Calculated properties

1. ordered Ga0.5Al0.5As0.5Sb0.5 [P3m1, No. 156]: DFT (PBE) bulk modulus 54 GPa
2. GaAl3O6 [R-3], -1% uniaxial strain along [11-20]: PET-OMAD-S (machine-learned potential) energy relative to the unstrained cell 1.007 meV/atom, uniaxial stress, positive in tension -3.625 GPa
3. ordered Sn0.5Si0.5O2 [C222_1, No. 20]: DFT (PBEsol) calculated band gap 2.98 eV
4. GeSi2O6 [C222, No. 21], at 12 GPa: DFT-LDA calculated band gap 5.33 eV
5. HgZnS2 [P-6m2]: MACE-MPA-0 (machine-learned potential) elastic constant C44 16.89 GPa
6. PbGe4SiN8 [C2/m]: HSE06 hybrid DFT calculated smallest direct gap 1.638 eV
7. rutile TiO2 [P42/mnm], +1.2% uniaxial strain along [001]: DFT (PBEsol) calculated smallest direct gap 1.699 eV; vs expt.: unstrained TiO2 (rutile, P42/mnm): smallest direct gap = 3.2 eV
8. titanium germanide (TiGe) [F-43m, No. 216]: r2SCAN meta-GGA calculated smallest direct gap 0.463 eV
9. Al2InGaO6 [P-3m1], +0.8% biaxial strain in the (0001) plane: MACE-MPA-0 (machine-learned potential) energy relative to the unstrained cell 1.503 meV/atom, mean in-plane stress, positive in tension 2.786 GPa
10. KSn4P3O12 [R3c, No. 161], under biaxial strain of +2.4% in the (0001) plane, other dimensions fixed: SevenNet-l3i5 (machine-learned potential) (remark: doubtful: this method may have relaxed the cell to another structure than the given one) energy relative to the unstrained cell 1.867 meV/atom, mean in-plane stress, positive in tension 0.592 GPa
11. TiReFeIr [P4mm], on the lattice of TiReFeCo: DFT (PBEsol) net magnetic moment 0.38 μB/atom
12. CoNiGeSi [P2_1, No. 4]: PET-OMat-S (machine-learned potential) volume 12.0 Å³/atom
13. GaAl3N4 [P3m1], +3% biaxial strain in the (0001) plane: revPBE+D3(BJ) mean electron effective mass 0.26 m_e
14. CuGaOTe [P3m1, No. 156]: SCAN density of states within about 0.2 eV of the Fermi level 0.456 states/eV per atom, mean Fermi velocity 4.646 10⁵ m/s
15. HfZr2GeO8 [P-4m2, No. 115]: SevenNet-l3i5 (machine-learned potential) volume 11.4 Å³/atom
16. YNi2B2C (yttrium nickel borocarbide) [I4/mmm, No. 139], ε_[001] = -3%, uniaxial: DFT (PBE) volume 10.8 Å³/atom
17. cobalt palladium silicide (CoPdSi4) [R-3m, No. 166], ε_[0001] = -1%, uniaxial: r2SCAN meta-GGA (remark: doubtful: the average over energy may be far from the value at the Fermi level itself, and can even change the other way) density of states within about 0.4 eV of the Fermi level 0.208 states/eV per atom
18. ThGeSe [I4/mmm], +2.4% uniaxial strain along [100], other dimensions held: SCAN (remark: doubtful) density of states within about 0.2 eV of the Fermi level 0.143 states/eV per atom
19. half-Heusler LiAuSb: r2SCAN meta-GGA density of states within about 0.4 eV of the Fermi level 0.401 states/eV per atom
20. FeWN2 [P-6m2]: SevenNet-l3i5 (machine-learned potential) volume 10.0 Å³/atom
21. h-boron nitride: PET-OMAD-S (machine-learned potential) (remark: doubtful: it includes the strain energy of another functional's geometry) formation energy -1.35 eV/atom; vs expt.: formation enthalpy = -252.3 kJ/mol (hexagonal, 300 K)
22. PrHg2 [P6/mmm]: r2SCAN meta-GGA (remark: not the ground state) largest spin moment on one atom 2.142 μB
23. LaYSc2O6 [P-3m1]: MACE-MPA-0+D3(BJ) (machine-learned potential) shear modulus (Hill average) 62.12 GPa, Young's modulus (Hill average) 163.2 GPa, elastic constant C11 219.4 GPa, elastic constant C12 114.6 GPa, elastic constant C13 109.5 GPa, elastic constant C33 211.0 GPa
24. strontium lead zirconium oxide (SrPbZr2O6) [Pmm2, No. 25]: DFT (PBE) (remark: doubtful) hole mass (harmonic mean over directions) 1.899 m_e
25. Mg3Cd3S5Se [P3m1, No. 156], same cell size and shape as Mg3Zn3S5Se: DFT (PBEsol) hole mass (harmonic mean over directions) 0.438 m_e
26. Zr3Ti2Si3 [P63/mcm]: r2SCAN meta-GGA lattice constant a 7.793 Å, lattice constant c 5.329 Å, density 5.376 g/cm³, mean distance to the nearest neighbour 2.703 Å
27. SnSi3C2Ge2 [Cmm2]: PET-OMAD-S (machine-learned potential) volume 16.3 Å³/atom
28. ZrTiSeS3O2, sheet: DFT (PBEsol) lattice constant a 3.391 Å, lattice constant b 4.825 Å, mean distance to the nearest neighbour 2.062 Å, height between the outermost atoms 6.098 Å, shortest distance from O to its first shell of neighbours 1.733 Å, longest distance from O to its first shell of neighbours 1.862 Å
29. CuFe2O4 (cupric ferrite) [Fd-3m, No. 227]: DFT (PBEsol) volume 9.3 Å³/atom
30. Ba2RuSnO6 [P4/mmm], +1% biaxial strain in the (001) plane, other dimensions held: DFT (PBEsol) (remark: doubtful) net magnetic moment 0.15 μB/atom
31. Ta2W3Nb [Cmm2]: MACE-MPA-0 (machine-learned potential) formation energy -0.02 eV/atom
32. wurtzite aluminium nitride, under biaxial strain of -1.5% in the (0001) plane, other dimensions fixed: DFT (PBE) energy relative to the unstrained cell 7.933 meV/atom, mean in-plane stress, positive in tension -8.055 GPa